compound  case  functional  remark  result
reaction Ru(CH2CHCHCH2)(PhEt)* → Ru(PhEt)* + CH2CHCHCH2* on Ru(10-11)  PhEt: ethylbenzene  RPBE//rev-vdW-DF2  this method puts whole depositions too far uphill  reaction energy (each species adsorbed separately) -0.62 eV
PF<sub>2</sub>O* → PFO* + F* on Mo(110)  -  rev-vdW-DF2  not checked against measurements  reaction energy (each species adsorbed separately) -0.65 eV
reaction (Cp)* → cyclo[CCHCHCHCH]* + H* on Ni/Si-terminated NiSi(010) (axes b < a < c)  -  optB88-vdW//rev-vdW-DF2  not checked against measurements  reaction energy (each species adsorbed separately) 0.25 eV
H/Si(110) (1 H on each first-layer Si)  reaction Si-H* + SiMe3(NMe2) → Si-NMe2* + SiHMe3 (SiMe3(NMe2) = (dimethylamino)trimethylsilane), 1.25 nm² cell  rev-vdW-DF2//r2SCAN+rVV10  not checked against measurements  reaction energy (from the separated reactants to the adsorbed products) -0.11 eV; reaction energy (from the separated reactants to the separated products) 0.20 eV; desorption energy of the gaseous product 0.31 eV
conversion of the adsorbed amidinate complex Al(Me-amd)Cl<sub>2</sub> to surface-bound Al(Me-amd)Cl and Cl species on NiAl(110) terminated by a mixed aluminum–nickel layer  Me-amd: N,N'-dimethylacetamidinate  rev-vdW-DF2  this method puts whole depositions too far uphill  reaction energy (each species adsorbed separately) 0.25 eV
Rh(111) with 1.0 Br per nm² on its terrace  etch step *RhBr + *Br → RhBr2(g) (the Rh is an adatom, and takes Br from the terrace), 0.99 nm² cell  r2SCAN+rVV10  not checked against measurements; r2SCAN+rVV10's magnetism here may be an artefact; the open-shell product is less sure  reaction energy (to the separated products) 4.80 eV; desorption energy of the gaseous product 5.01 eV
amorphous SiO<sub>2</sub> with 4.1 OH/nm²  reaction C5H9O2* + H2O → tBuCOOH + OH* at a full inhibitor layer of pivalic acid (bound by tBuCOOH + OH* → C5H9O2* + H2O; 2.8 per nm²), 1.45 nm² cell  HSE06-D3(BJ)//r2SCAN+rVV10  r2SCAN+rVV10 missed its lab check on layers' densities and losses; one patch of a glass that a learned potential made; the slab has a lower form  reaction energy (from the separated reactants to the adsorbed products) -0.38 eV; reaction energy (from the separated reactants to the separated products) 0.30 eV; desorption energy of the gaseous product 0.67 eV
bare W(110) slab  reaction [C2H3O2]* + HfCl4 → Cl* + [C2H3O2]HfCl3* at a full inhibitor layer of acetic acid (bound by AcOH → C2H3O2* + ½ H2; 7.4 per nm²), 1.48 nm² cell  r2SCAN+rVV10  not checked against measurements; a chelated product may be lower  reaction energy (from the separated reactants to the adsorbed products) -1.03 eV